| compound | space group | theory | result |
|---|---|---|---|
| Ta$_{2}$WMo$_{2}$Si$_{3}$ | Ibam | DFT (r2SCAN) | resistivity times mean free path along worst axis 29.8 ×10⁻¹⁶ Ω m² |
| ZrTi2Cu | P4/mmm | DFT (r2SCAN) | resistivity times mean free path along worst axis 31.5 ×10⁻¹⁶ Ω m² |
| Pt2AsO6 | P42/mnm | DFT (r2SCAN) | resistivity times mean free path along worst axis 92.9 ×10⁻¹⁶ Ω m² |
| Ca$_{3}$Pd$_{5}$In$_{6}$ | Pmmn | DFT (r2SCAN) | resistivity times mean free path along worst axis 31.0 ×10⁻¹⁶ Ω m² |
| IrPd$_{5}$ | P-6m2 | DFT (r2SCAN) | resistivity times mean free path along worst axis 12.3 ×10⁻¹⁶ Ω m²; spin polarisation of current 0.0 % |
| Sr$_{2}$IrIn$_{6}$ | P-3m1 | DFT (r2SCAN) | resistivity times mean free path along worst axis 24.2 ×10⁻¹⁶ Ω m² |
| V$_{2}$FeCo | P4/mmm | DFT (r2SCAN) | resistivity times mean free path along worst axis 9.83 ×10⁻¹⁶ Ω m²; spin polarisation of current -16 % |
| La$_{3}$Zn$_{3}$Ge | Imm2 | DFT (r2SCAN) | resistivity times mean free path along worst axis 210 ×10⁻¹⁶ Ω m² |
| Ca$_{2}$Ni$_{3}$Ga$_{4}$ | Fmmm | DFT (r2SCAN) | resistivity times mean free path along worst axis 22.6 ×10⁻¹⁶ Ω m² |
| ZrPdZn$_{11}$ | C2/m | DFT (r2SCAN) | resistivity times mean free path along worst axis 19.1 ×10⁻¹⁶ Ω m² |
| TiV3Al2C2 | P3m1 | DFT (r2SCAN) | resistivity times mean free path along worst axis 41.6 ×10⁻¹⁶ Ω m² |
| Ti4CoSn | P4/mcc | DFT (r2SCAN) | resistivity times mean free path along worst axis 23.2 ×10⁻¹⁶ Ω m² |
| La2CuAgSi2 | P-6m2 | DFT (r2SCAN) | resistivity times mean free path along worst axis 182 ×10⁻¹⁶ Ω m² |
| Fe$_{2}$CuAl | I4/mmm | DFT (r2SCAN) | resistivity times mean free path along worst axis 11.1 ×10⁻¹⁶ Ω m²; spin polarisation of current 63 % |
| CaLa$_{5}$Ag$_{6}$ | Cmmm | DFT (r2SCAN) | resistivity times mean free path along worst axis 20.8 ×10⁻¹⁶ Ω m² |
| TiMnSn | P63/mmc | DFT (r2SCAN) | resistivity times mean free path along worst axis 17.7 ×10⁻¹⁶ Ω m²; spin polarisation of current 34 % |
| Pr$_{2}$AlGe$_{6}$ | C2/m | DFT (r2SCAN) | resistivity times mean free path along worst axis 68.0 ×10⁻¹⁶ Ω m² |
| Ru$_{2}$MnAl | P4/mmm | DFT (r2SCAN) | resistivity times mean free path along worst axis 10.5 ×10⁻¹⁶ Ω m² |
| DyNi₂Ge₂ | I4/mmm | DFT (r2SCAN) | resistivity times mean free path along worst axis 12.5 ×10⁻¹⁶ Ω m² |
| MnP2 | Pnnm | DFT (r2SCAN) | resistivity times mean free path along worst axis 63.0 ×10⁻¹⁶ Ω m² |
| Mg$_{5}$InAl | C2/c | DFT (r2SCAN) | resistivity times mean free path along worst axis 15.7 ×10⁻¹⁶ Ω m² |
| BaPd$_{5}$Ge$_{2}$ | Immm | DFT (r2SCAN) | resistivity times mean free path along worst axis 22.5 ×10⁻¹⁶ Ω m² |
| IrAuZn$_{2}$ | P4/mmm | DFT (r2SCAN) | resistivity times mean free path along worst axis 22.2 ×10⁻¹⁶ Ω m² |
| La2PtCuZn4 | Amm2 | DFT (r2SCAN) | resistivity times mean free path along worst axis 26.6 ×10⁻¹⁶ Ω m² |
| ZrRhIn | Pnma | DFT (r2SCAN) | resistivity times mean free path along worst axis 28.7 ×10⁻¹⁶ Ω m² |
| Sr$_{2}$AgZn$_{4}$Ga$_{3}$ | P-4m2 | DFT (r2SCAN) | resistivity times mean free path along worst axis 20.5 ×10⁻¹⁶ Ω m² |
| MgPd$_{2}$Pt$_{4}$ | C2/m | DFT (r2SCAN) | resistivity times mean free path along worst axis 17.1 ×10⁻¹⁶ Ω m² |
| YPd$_{8}$Ag$_{2}$ | C2/m | DFT (r2SCAN) | resistivity times mean free path along worst axis 21.8 ×10⁻¹⁶ Ω m² |
| PtBi$_{3}$ | P2$_{1}$/m | r2SCAN+rVV10 | resistivity times mean free path along worst axis 35.5 ×10⁻¹⁶ Ω m² |
| Ti$_{6}$Pd$_{5}$Au | Cmmm | DFT (r2SCAN) | resistivity times mean free path along worst axis 10.6 ×10⁻¹⁶ Ω m² |
| Ti$_{2}$IrAu | P4/mmm | DFT (r2SCAN) | resistivity times mean free path along worst axis 24.1 ×10⁻¹⁶ Ω m² |
| La$_{3}$Ir$_{2}$ | R-3 | DFT (r2SCAN) | resistivity times mean free path along worst axis 30.0 ×10⁻¹⁶ Ω m² |